{"formula": "orthorhombic sodium aurate", "sg": "Cmcm", "xc": "PBEsol", "volume [Å³/atom]": 14.8}